First-principles data

Formula  System  Method  Remark  Smallest-magnitude principal value of the ²⁵Mg hyperfine tensor [MHz]  Magnesium-25 hyperfine interaction along the principal axis of second-strongest coupling [MHz]  Largest-magnitude ²⁵Mg A-tensor eigenvalue [MHz]
B1 magnesia  point defect Hg_Mg, charge +2, spin 1, about Oh symmetry, nucleus: Mg with 6 O at 2.03 to 2.13 Å, 4.29 Å from the atom with the most spin, mean of 6 alike  HSE  the isotropic part lacks core polarization  0.21  0.21  -0.60